Simulation summary

| Compound | Space group | Functional | Remark | E_form [eV atom⁻¹] |
|---|---|---|---|---|
| Nb6MoRh | Cmmm | GGA-PBEsol | - | -0.18 |
| BaScMg | Imma | MS-PBEl | doubtful: it includes the strain energy of another functional's geometry | 0.14 |